r2SCAN gives KPO2F2 in Pnma (remark: has imaginary modes) a most imaginary phonon frequency of -19 cm-1, a highest phonon frequency of 1369 cm-1 and a highest longitudinal phonon frequency at gamma of 1369 cm-1.
r2SCAN gives MoCu₂O₄ in #70 (remark: has imaginary modes) a most imaginary phonon frequency of -21 cm-1, a highest phonon frequency of 936 cm-1 and a highest longitudinal phonon frequency at gamma of 936 cm-1.
r2SCAN gives HgRb₂F₄ in #139 (remark: has imaginary modes) a most imaginary phonon frequency of -60 cm-1, a highest phonon frequency of 453 cm-1 and a highest longitudinal phonon frequency at gamma of 424 cm-1.
r2SCAN predicts that SrSi(AsO4)2 in C2/m (remark: has imaginary modes) has a most imaginary phonon frequency of -48 cm-1, a highest phonon frequency of 1028 cm-1 and a highest longitudinal phonon frequency at gamma of 1028 cm-1.
r²SCAN+rVV10 predicts that CuKCl₂ in #166 (remark: has imaginary modes) has a most imaginary phonon frequency of -15 cm-1, a highest phonon frequency of 425 cm-1 and a highest longitudinal phonon frequency at gamma of 425 cm-1.
r2SCAN predicts that CsCl-type ZnLa (remark: has imaginary modes) has a most imaginary phonon frequency of -15 cm-1 and a highest phonon frequency of 124 cm-1.
r2SCAN gives WC-type tungsten mononitride (remark: has imaginary modes) a most imaginary phonon frequency of -214 cm-1 and a highest phonon frequency of 581 cm-1.
r²SCAN+rVV10 predicts that MgGe₂Te₃ in #71 (remark: has imaginary modes) has a most imaginary phonon frequency of -82 cm-1, a highest phonon frequency of 214 cm-1 and a highest longitudinal phonon frequency at gamma of 214 cm-1.
r²SCAN+rVV10 predicts that FeAs₂O in #26 (remark: has imaginary modes) has a most imaginary phonon frequency of -14 cm-1, a highest phonon frequency of 568 cm-1 and a highest longitudinal phonon frequency at gamma of 568 cm-1.
r2SCAN gives TaY₃O₇ in #63 (remark: has imaginary modes) a most imaginary phonon frequency of -69 cm-1 and a highest phonon frequency of 886 cm-1.
r2SCAN gives Rh₃BaGe₂ in #191 (remark: has imaginary modes) a most imaginary phonon frequency of -68 cm-1 and a highest phonon frequency of 276 cm-1.
r²SCAN+rVV10 gives MnTi2S6 in C2/m (remark: has imaginary modes) a most imaginary phonon frequency of -56 cm-1.
r²SCAN+U predicts that NbFe₂Sr₃O₉ in #164 (remark: has imaginary modes) has a most imaginary phonon frequency of -88 cm-1.
r²SCAN+rVV10 gives SrSbTe₂F in #129 (remark: has imaginary modes) a most imaginary phonon frequency of -84 cm-1.
r²SCAN+U predicts that Co₂SrBaO₆ in #187 (remark: has imaginary modes) has a most imaginary phonon frequency of -147 cm-1, a highest phonon frequency of 693 cm-1 and a highest longitudinal phonon frequency at gamma of 680 cm-1.
r2SCAN predicts that hexagonal barium hydride (remark: has imaginary modes) has a most imaginary phonon frequency of -128 cm-1, a highest phonon frequency of 1079 cm-1 and a highest longitudinal phonon frequency at gamma of 1079 cm-1.
r²SCAN+rVV10 predicts that InTeF in P21/m (remark: has imaginary modes) has a most imaginary phonon frequency of -60 cm-1, a highest phonon frequency of 466 cm-1 and a highest longitudinal phonon frequency at gamma of 466 cm-1.
r2SCAN predicts that trirubidium hydrogen diselenate in #15 (remark: has imaginary modes) has a most imaginary phonon frequency of -606 cm-1, a highest phonon frequency of 1578 cm-1 and a highest longitudinal phonon frequency at gamma of 1578 cm-1.
r2SCAN predicts that Mg₂CuSe₃ in #193 (remark: has imaginary modes) has a most imaginary phonon frequency of -31 cm-1 and a highest phonon frequency of 261 cm-1.
r2SCAN predicts that MgNi6Ge6 in P6/mmm (remark: has imaginary modes) has a most imaginary phonon frequency of -82 cm-1 and a highest phonon frequency of 344 cm-1.
r2SCAN gives PZO in #32 (remark: has imaginary modes) a most imaginary phonon frequency of -15 cm-1, a highest phonon frequency of 796 cm-1 and a highest longitudinal phonon frequency at gamma of 777 cm-1.
r2SCAN predicts that WMgSr₂N₄ in #59 (remark: has imaginary modes) has a most imaginary phonon frequency of -39 cm-1, a highest phonon frequency of 968 cm-1 and a highest longitudinal phonon frequency at gamma of 968 cm-1.
r2SCAN predicts that Ti₃La₄O₁₂ in #2 (remark: has imaginary modes) has a most imaginary phonon frequency of -188 cm-1, a highest phonon frequency of 735 cm-1 and a highest longitudinal phonon frequency at gamma of 734 cm-1.
r2SCAN gives CaSi7N10 in Pc (remark: has imaginary modes) a most imaginary phonon frequency of -28 cm-1, a highest phonon frequency of 1208 cm-1 and a highest longitudinal phonon frequency at gamma of 1208 cm-1.
r²SCAN+U gives CaFe3Ti4O12 in Im-3 (remark: has imaginary modes) a most imaginary phonon frequency of -39 cm-1 and a highest phonon frequency of 786 cm-1.
r²SCAN+rVV10 predicts that MnGeAsO in #129 (remark: has imaginary modes) has a most imaginary phonon frequency of -210 cm-1 and a highest phonon frequency of 494 cm-1.
r2SCAN predicts that Hg₂RaF₈ in #97 (remark: has imaginary modes) has a most imaginary phonon frequency of -20 cm-1, a highest phonon frequency of 511 cm-1 and a highest longitudinal phonon frequency at gamma of 507 cm-1.
r²SCAN+rVV10 predicts that ZrAlBa₂S₅ in #36 (remark: has imaginary modes) has a most imaginary phonon frequency of -105 cm-1 and a highest phonon frequency of 505 cm-1.
r2SCAN predicts that RhSr₂BaO₆ in #14 (remark: has imaginary modes) has a most imaginary phonon frequency of -82 cm-1 and a highest phonon frequency of 662 cm-1.
r2SCAN gives LaScIrO6 in P-31c (remark: has imaginary modes) a most imaginary phonon frequency of -12 cm-1 and a highest phonon frequency of 725 cm-1.
r2SCAN gives VPbKO₄ in #62 (remark: has imaginary modes) a most imaginary phonon frequency of -24 cm-1, a highest phonon frequency of 918 cm-1 and a highest longitudinal phonon frequency at gamma of 918 cm-1.
r2SCAN predicts that scandium niobate in #65 (remark: has imaginary modes) has a most imaginary phonon frequency of -131 cm-1, a highest phonon frequency of 845 cm-1 and a highest longitudinal phonon frequency at gamma of 841 cm-1.